First-principles data

We ran HSE06 on Ga2Al2As3Sb (space group C2) (-2% biaxial strain in the (001) plane) and found that its min. optical phonon freq. at Γ (imag. as negative) is 77.99 1/cm.
We ran PBEsol on Mg5CdZn2O8 (space group P4/mmm) (at 2.5 GPa) and found that its min. optical phonon freq. at Γ (imag. as negative) is 72.69 1/cm.
When MgZrIrIn (space group No. 216) ((001) in-plane biaxial strain of -1.5%) is calculated with r²SCAN, the min. optical phonon freq. at Γ (imag. as negative) is 131.1 1/cm.
We ran PET-OMat-S (machine-learned potential) on Nb₃W₄Mo (space group No. 123) and found that its min. optical phonon freq. at Γ (imag. as negative) is 59.67 1/cm.
When Sr₂MnSeO₆ (space group No. 87) (at the lattice parameters of Sr₂MnTeO₆) is calculated with PET-OMat-S (machine-learned potential), the min. optical phonon freq. at Γ (imag. as negative) is -45.46 1/cm.
We ran r2SCAN+D3(BJ)-ATM on Rb₂YScS₄ (space group No. 10) and found that its min. optical phonon freq. at Γ (imag. as negative) is 66.62 1/cm, its direction-averaged optical dielectric constant is 4.784 and its n_∞ (orientational average) is 2.187.
We ran r²SCAN on In2Ga3As2Sb3 (space group R3m) and found that its min. optical phonon freq. at Γ (imag. as negative) is 30.58 1/cm.
We ran LDA+SOC on SrCaSb (space group No. 139) (pressurized to 8 GPa) and found that its min. optical phonon freq. at Γ (imag. as negative) is 68.44 1/cm.